Crystal	Space group	System	Method	Remark	Result
Sn3TiS4Te4	C2/m, #12	neutral Te interstitial (Te_i), 36-atom cell	SG4	-	density of states within about 0.4 eV of the Fermi level 0.427 states/eV per atom
Ga2InAsSb2 (010) surface	Imm2, #44	12.9 Å film	HISS	doubtful: it includes the strain energy of another functional's geometry	surface energy 0.55 J/m2
GaIn3Te4 (11-20) surface	R-3m, #166	4.3 Å film	r²SCAN	-	mean distance to the nearest neighbour 2.902 Å; distance between the film's outermost nuclei 2.828 Å; shortest distance between two atoms 2.840 Å
CdZn2PbSSe3	Pmm2, #25	-	r²SCAN	-	formation energy -0.67 eV/atom
sanguite (CuKCl3)	-	(010) facet, 13.7 Å film	HSE	not the ground state	electron affinity 4.04 eV
Ta2PdTe6	C2/m, #12	-	rVV10	-	density of states within about 0.4 eV of the Fermi level 0.325 states/eV per atom
PtAuAgZn	P4mm	Fe substituting for Pt, 1 in 8	HSE12s	-	density of states within about 0.4 eV of the Fermi level 0.239 states/eV per atom; spin polarisation near the Fermi level -4.04 %; net spin moment of the cell 3.727 μB; largest spin moment on one atom 3.700 μB
Hf3Ta3Zr2V	R3	-	r²SCAN	-	formation energy 0.12 eV/atom
cinnabar-type HgSe	P3221, #154	substitutional Hf on the Hg site (Hf_Hg), 1 in 12	LDA	-	computed gap between filled and empty levels 0.142 eV
Co3Si	Cmcm, #63	-	HSE	doubtful: the cells may be in different spin or electronic states, so their differences needn't come from the stated change	net magnetic moment 1.03 μB/atom
spinel Ti2MgO4	-	substitutional Mn on the Ti site (Mn_Ti), 25% Mn	r²SCAN	-	lattice constant a 8.522 Å; mean distance from the doped site to its 6 nearest neighbours 2.138 Å; change in volume per atom 1.323 %
Mo2Hg2O7	P2/c, #13	substitutional Nb on the Mo site (Nb_Mo), 1 in 8	PET-MAD-S 1.6 (machine-learned potential)	-	substitution energy -1.33 eV
SnBe2SiSb2As2	P1, #1	-	GGA-PBEsol	-	formation energy -0.03 eV/atom
V2MnCo9	P4/mmm	Fe substituting for Co (site 1 of 4), 11.1% Fe	LDA (VWN)	-	density of states within about 0.4 eV of the Fermi level 1.262 states/eV per atom
InSrBF6	P1, #1	two-dimensional crystal, 1 layer	rVV10	-	cleavage energy 0.22 J/m2
Bi2Cs3Cl9	P321, #150	substitutional Cd on the Bi site (Cd_Bi), 1 in 4	PBEsol+D3(BJ)	doubtful: it includes the strain energy of another functional's geometry	substitution energy 1.40 eV